Computed values

At the DFT (r2SCAN) level, tetragonal Ti$_{2}$MnGa [P4/mmm] shows a logarithmic volume derivative of the magnetic moment of 0.91 and a bulk modulus −V(∂P/∂V) of 103 GPa.